Calculated properties

At the r2SCAN level, CaAcZn2 (space group Fm-3m) shows a ρ_calc of 6.04 g/cm3, a ΔE vs. competing phases of -21 meV per atom, an atomisation energy per atom of 2.42 eV per atom and a DOS at EF of 0.64 per eV per atom.

At the r²SCAN+rVV10 level, Ba6GeO2 (space group C2/m) shows a ρ_calc of 4.52 g/cm3, a ΔE vs. competing phases of 73 meV per atom, an atomisation energy per atom of 3.99 eV per atom and a DOS at EF of 0.23 per eV per atom.

According to r2SCAN, trigonal NbHf2C3 (space group P-3m1) has a ρ_calc of 11.16 g/cm3, a ΔE vs. competing phases of 12 meV per atom, an atomisation energy per atom of 7.94 eV per atom and a DOS at EF of 0.17 per eV per atom.

According to r2SCAN, hexagonal AuK3Rb2As2 (space group P63/mmc) has a ρ_calc of 3.66 g/cm3, a ΔE vs. competing phases of 2 meV per atom and an atomisation energy per atom of 2.20 eV per atom.

As measured, Bi3Sr5 (P63/mcm) has a density of 5.77 g/cm³ (Mn5Si3 type, X-ray diffraction). According to PBEsol, hexagonal Bi3Sr5 (space group P63/mcm) has a ρ_calc of 5.96 g/cm3, a ΔE vs. competing phases of -37 meV per atom and a DOS at EF of 0.17 per eV per atom.

At the r²SCAN+U+rVV10 level, trigonal Ni3O5H4 (space group P-3m1) shows a ρ_calc of 4.57 g/cm3 and a ΔE vs. competing phases of 17 meV per atom.

According to r²SCAN+rVV10, Rh2Sb (space group Pnma) has a ρ_calc of 11.39 g/cm3, a ΔE vs. competing phases of -3 meV per atom, an atomisation energy per atom of 5.15 eV per atom and a DOS at EF of 0.60 per eV per atom.

According to r2SCAN, rhombohedral NiCoSi4 (space group R-3m) has a ρ_calc of 5.04 g/cm3, a ΔE vs. competing phases of -10 meV per atom, an atomisation energy per atom of 5.09 eV per atom and a DOS at EF of 0.17 per eV per atom.

At the r2SCAN level, orthorhombic ZnFe3 (space group Cmmm) shows a ρ_calc of 7.93 g/cm3, a ΔE vs. competing phases of 10 meV per atom, an atomisation energy per atom of 3.87 eV per atom and a DOS at EF of 0.36 per eV per atom.

At the r²SCAN+U level, Sr12Co6GeSi11O42 (space group P1) shows a ρ_calc of 4.06 g/cm3 and a ΔE vs. competing phases of 0 meV per atom.

At the r2SCAN level, triclinic Zr5Mg2O12 (space group P1) shows a ρ_calc of 5.26 g/cm3, a ΔE vs. competing phases of 32 meV per atom and an atomisation energy per atom of 7.02 eV per atom.

At the r2SCAN level, hexagonal Hf2CBi (space group P63/mmc) shows a ρ_calc of 13.23 g/cm3, a ΔE vs. competing phases of 28 meV per atom, an atomisation energy per atom of 6.32 eV per atom and a DOS at EF of 0.41 per eV per atom.

According to r2SCAN, monoclinic AlMn5 (space group P2/m) has a ρ_calc of 5.86 g/cm3, a ΔE vs. competing phases of 29 meV per atom, an atomisation energy per atom of 3.38 eV per atom and a DOS at EF of 0.48 per eV per atom.

At the r2SCAN level, L12 AuAg3 shows a ρ_calc of 12.48 g/cm3, a ΔE vs. competing phases of -4 meV per atom, an atomisation energy per atom of 3.07 eV per atom and a DOS at EF of 0.25 per eV per atom.

At the r2SCAN level, CoNi3Si4 (space group Pm) shows a ρ_calc of 6.12 g/cm3, a ΔE vs. competing phases of 6 meV per atom, an atomisation energy per atom of 5.12 eV per atom and a DOS at EF of 0.25 per eV per atom.

At the r²SCAN+rVV10 level, TlO(CH4N2)(CH4PO3N2)(CH5PO3N2)2(OH)2 (space group P1) shows a ρ_calc of 2.59 g/cm3, a ΔE vs. competing phases of 260 meV per atom and an atomisation energy per atom of 4.15 eV per atom.

At the r2SCAN level, tetragonal Mo5GeB2 (space group I4/mcm) shows a ρ_calc of 9.27 g/cm3, a ΔE vs. competing phases of 25 meV per atom, an atomisation energy per atom of 5.85 eV per atom and a DOS at EF of 0.59 per eV per atom.

At the r2SCAN level, Sc4NiAl (space group F-43m) shows a ρ_calc of 3.64 g/cm3, a ΔE vs. competing phases of -7 meV per atom, an atomisation energy per atom of 4.43 eV per atom and a DOS at EF of 0.82 per eV per atom.

According to r²SCAN+rVV10, tetragonal HgMgSi2P4 (space group I-4) has a ρ_calc of 4.04 g/cm3, a ΔE vs. competing phases of 1 meV per atom and an atomisation energy per atom of 3.62 eV per atom.

According to r2SCAN, hexagonal AuBiO2 (space group P63/mmc) has a ρ_calc of 10.26 g/cm3, a ΔE vs. competing phases of 218 meV per atom and an atomisation energy per atom of 3.50 eV per atom.

According to r2SCAN, trigonal K16Na16ThO48Te15 (space group P3) (NM calculation) has a ρ_calc of 3.76 g/cm3 and an atomisation energy per atom of 3.81 eV per atom.

At the r²SCAN+rVV10 level, hexagonal PtYAs (space group P63/mmc) shows a ρ_calc of 9.96 g/cm3, a ΔE vs. competing phases of -21 meV per atom, an atomisation energy per atom of 5.89 eV per atom and a DOS at EF of 0.22 per eV per atom.

At the r2SCAN level, Zn2HfO4 (space group C2/m) shows a ρ_calc of 6.96 g/cm3, a ΔE vs. competing phases of 68 meV per atom and an atomisation energy per atom of 5.45 eV per atom.

When ZrSi (phase not stated) is measured, the density is 5.56 g/cm³ (X-ray). According to r2SCAN, CrB-type zirconium monosilicide (NM calculation) has a ρ_calc of 5.62 g/cm3, an atomisation energy per atom of 6.16 eV per atom and a DOS at EF of 0.244 per eV per atom.

At the revTPSS level, orthorhombic Y5Ge4 (space group Pnma) shows a ρ_calc of 5.73 g/cm3 and a DOS at EF of 0.53 per eV per atom.

According to PBEsol, cubic Au16CrY15 (space group Fm-3m) has a ρ_calc of 10.69 g/cm3, a ΔE vs. competing phases of 82 meV per atom and a DOS at EF of 0.60 per eV per atom.

Measurements on Cu0.5LaTe2 (alloy, orthorhombic, Pbcm) find a density of 6.84 g/cm³ (X-ray density). According to r²SCAN+rVV10, monoclinic CuLa2Te4 (space group P21) has a ρ_calc of 6.69 g/cm3, a ΔE vs. competing phases of 39 meV per atom, an atomisation energy per atom of 4.60 eV per atom and a DOS at EF of 0.07 per eV per atom.

At the r2SCAN level, Hf14ZrTaO32 (space group P1) shows a ρ_calc of 9.86 g/cm3, a ΔE vs. competing phases of 15 meV per atom and an atomisation energy per atom of 7.76 eV per atom.

At the r2SCAN level, tetragonal Al31S (space group P4mm) (NM calculation) shows a ρ_calc of 2.81 g/cm3, an atomisation energy per atom of 3.55 eV per atom and a DOS at EF of 0.362 per eV per atom.

According to r2SCAN, SrCr10O15 (space group Cmce) has a ρ_calc of 5.23 g/cm3, a ΔE vs. competing phases of 61 meV per atom, an atomisation energy per atom of 5.43 eV per atom and a DOS at EF of 0.29 per eV per atom.

According to r2SCAN, hexagonal Cu3Ta4 (space group P6/mmm) has a ρ_calc of 14.33 g/cm3, a ΔE vs. competing phases of 25 meV per atom, an atomisation energy per atom of 6.20 eV per atom and a DOS at EF of 0.68 per eV per atom.

At the r2SCAN level, orthorhombic ordered Ta1.5Nb0.5Co (space group Fmm2) shows a ρ_calc of 13.62 g/cm3, a ΔE vs. competing phases of 1 meV per atom, an atomisation energy per atom of 6.78 eV per atom and a DOS at EF of 0.80 per eV per atom.